Computed values

anatase TiO₂ co-doped with 1 Ba substituting for Ti and 2 interstitial H per 16 formula units, most stable arrangement identified, C2 cell fully relaxed at 0 GPa, ideal anatase axis convention with a ≤ b by PBEsol on r²SCAN+rVV10 geometries (remark: this method missed its lab check) → high-frequency dielectric constant along a 6.31, bb component of the electronic dielectric tensor 6.31, c-axis electronic dielectric constant 5.86
rutile TiO₂/ZrO₂ (101) superlattice, unstressed stack of alternating 1- and 1-cation-plane slabs, Pc space group, ideal rutile coordinate system by PBEsol on r²SCAN+rVV10 geometries (remark: this method missed its lab check) → high-frequency dielectric constant along a 5.72, bb component of the electronic dielectric tensor 5.89, c-axis electronic dielectric constant 6.64
RP Sr₅Ti₄O₁₃, (001) film at -1% biaxial strain, space group Ccce, the ideal Ruddlesden-Popper cell's axes a ≤ b by PBEsol on r²SCAN+rVV10 geometries (remark: this method missed its lab check) → high-frequency dielectric constant along a 5.90, bb component of the electronic dielectric tensor 5.90, c-axis electronic dielectric constant 5.63
anatase TiO2 with 1 La for Ti and 1 interstitial H in 16 formula units, lowest arrangement found, stress-free, space group Pm, the ideal anatase cell's axes a ≤ b by PBEsol (remark: the same calculation in PBEsol on the r2SCAN+rVV10 structure missed its lab check) → high-frequency dielectric constant along a 6.42, bb component of the electronic dielectric tensor 6.31, c-axis electronic dielectric constant 5.85
anatase-type TiO₂ containing 1 oxygen vacancy and 1 Ti-site Sr for every 8 formula units, most stable arrangement identified, P1 cell fully relaxed at 0 GPa, ideal anatase axis convention with a ≤ b by PBEsol (remark: the same calculation in PBEsol on the r2SCAN+rVV10 structure missed its lab check; the anatase cell is probably only metastable; the anatase cell is partly reconstructed) → high-frequency dielectric constant along a 5.73, bb component of the electronic dielectric tensor 5.17, c-axis electronic dielectric constant 5.49
rutile TiO₂, (100) film at +1% biaxial strain, space group C2/m, the ideal rutile cell's axes by PBEsol on r²SCAN+rVV10 geometries (remark: this method missed its lab check; its symmetry isn't settled) → high-frequency dielectric constant along a 7.38, bb component of the electronic dielectric tensor 7.55, c-axis electronic dielectric constant 8.89
RP Sr₂TiO₄, (001) film clamped to the lattice of SrMoO3, space group Fmm2, the ideal Ruddlesden-Popper cell's axes a ≤ b by PBEsol (remark: the same calculation in PBEsol on the r2SCAN+rVV10 structure missed its lab check; its symmetry isn't settled) → high-frequency dielectric constant along a 5.01, bb component of the electronic dielectric tensor 5.01, c-axis electronic dielectric constant 4.84
perovskite compound CaZrO₃, (001)-oriented film under -3% biaxial strain, space group P21/m, pseudocubic setting with a ≤ b by PBEsol (remark: the same calculation in PBEsol on the r2SCAN+rVV10 structure missed its lab check) → high-frequency dielectric constant along a 4.74, bb component of the electronic dielectric tensor 4.62, c-axis electronic dielectric constant 4.76
SrTiO₃/LaScO₃ superlattice (perovskite structure, (111) orientation), 2/2 periodicity in cation planes, stress-free cell, space group P1, pseudocubic frame with a ≤ b ≤ c by LDA (remark: the same calculation in PBEsol on the r2SCAN+rVV10 structure missed its lab check) → high-frequency dielectric constant along a 5.44, bb component of the electronic dielectric tensor 5.49, c-axis electronic dielectric constant 5.48
rutile TiO₂/SiO₂ (100) superlattice, alternating 5 and 1 cation planes, zero stress, space group P2/m, ideal rutile axes by PBEsol (remark: the same calculation in PBEsol on the r2SCAN+rVV10 structure missed its lab check) → high-frequency dielectric constant along a 6.46, bb component of the electronic dielectric tensor 6.48, c-axis electronic dielectric constant 8.13
rutile TiO₂ codoped with 1 Mg_Ti and 1 W_Ti per 8 f.u., lowest-energy config. found, stress = 0, SG P1, ideal rutile axes, a ≤ b by PBEsol (remark: the same calculation in PBEsol on the r2SCAN+rVV10 structure missed its lab check) → high-frequency dielectric constant along a 6.53, bb component of the electronic dielectric tensor 6.55, c-axis electronic dielectric constant 7.17
anatase TiO₂/SnO₂ (001) superlattice, P-4m2 phase, stress-free 3/1 cation-layer sequence, a ≤ b along the ideal anatase cell axes by LDA (remark: the same calculation in PBEsol on the r2SCAN+rVV10 structure missed its lab check) → high-frequency dielectric constant along a 6.11, bb component of the electronic dielectric tensor 6.11, c-axis electronic dielectric constant 5.59